| formula | case | method | remark | result |
|---|---|---|---|---|
| bare monoclinic HfO2(001) | F atom (bonded to C; F-C 1.30 Å; one of 2 alike) of intact adsorbed hexafluorobutadiene, coverage 0.95 per nm² | r2SCAN ΔSCF on r2SCAN+rVV10 geometries | not checked against measurements; the surface is metastable, as it has a lower form; at best metastable, as a reacted form is lower; a bond of the surface opens | F 1s BE shift from gas-phase C₄F₆ F bonded to C with a 1.31 Å F–C bond -0.73 eV; initial-state part of the F 1s shift (relative to F bonded to C in gaseous C4F6, F-C 1.31 Å) 0.22 eV; final-state (screening) part of the F 1s shift (relative to F bonded to C in gaseous C4F6, F-C 1.31 Å) -0.95 eV |
| hydroxylated h-La₂O₃(0001) with 10.0 OH nm⁻² | F atom (in F5W; bonded to W; F-W 1.90 Å; one of 2 alike) of the adsorbed product of the step O-H* + WF6 → O-WF5* + HF, coverage 0.83 × 10¹⁴ cm⁻² | PBEsol ΔSCF on r2SCAN+rVV10 geometries | not checked against measurements; one of several forms of this termination; the surface is metastable, as it has a lower form; the product may have lower forms; a little less sure, as it converged slowly | F 1s core-level shift (CLS) from the line of F bound to W in gas-phase WF₆ -5.59 eV |
| Ru(0001) with 1 ML of H in fcc sites | F atom (in C4HF6; bonded to C; F-C 1.34 Å; one of 4 alike) of reacted hexafluorobutadiene (turned into C4HF6 (with H from the slab, on Ru)), coverage 0.99 × 10¹⁴ cm⁻² | r2SCAN ΔSCF on r2SCAN+rVV10 geometries | not checked against measurements; other products may be lower | core-level F 1s binding-energy shift (relative to F bonded to C in gaseous C4F6, a weighted mean over 6 such atoms, after adding the adsorbate-free surface's work function) -2.21 eV; initial-state part of the F 1s shift (relative to F bonded to C in gaseous C4F6, a weighted mean over 6 such atoms, after adding the adsorbate-free surface's work function) -0.61 eV; final-state (screening) part of the F 1s shift (relative to F bonded to C in gaseous C4F6, a weighted mean over 6 such atoms, after adding the adsorbate-free surface's work function) -1.60 eV |
| bare TiN (100) substrate | F atom (in C4F5; bonded to C; one of 4 alike) of reacted hexafluorobutadiene (split into C4F5 (on Ti) and F (on Ti)), coverage 0.86 × 10¹⁴ cm⁻² | RPBE ΔSCF on r2SCAN+rVV10 geometries | not checked against measurements; other products may be lower; the hole is probably overscreened in this small cell; a charge-transfer final state, so the main line may lie higher | ΔEB(F 1s) + Φ(adsorbate-free surface), relative to gaseous C₄F₆ F bonded to C at 1.31 Å -3.40 eV |